First-principles data

At the HISS level, HfRuRhIn in F-43m shows a theoretical energy gap of 0.00 eV.